DFT results

According to GGA-PBEsol, CoGe₂ (space group C2/m) has a heat of formation of -0.20 eV/atom.

At the OFR2 level, KAgPtF₆ (space group P312) shows a V/N of 17.1 Å^3/atom.

According to r2SCAN+D3(BJ), SbB₂NAs₂ (space group Imm2) (at p = 1 GPa) has a cell parameter a of 2.833 Å, a unit cell dimension b of 3.305 Å, a cell length c of 19.10 Å, a density ρ of 5.707 g/cc, an average nearest-neighbor distance ⟨dNN⟩ of 1.944 Å and a minimum first-shell coordination distance d_min of B of 1.615 Å.

At the HSE06 level, ordered Si₀.₅Ge₀.₃₇₅Sn₀.₁₂₅ (space group Amm2) (at p = 4 GPa) shows a computed Eg^dir of 0.678 eV.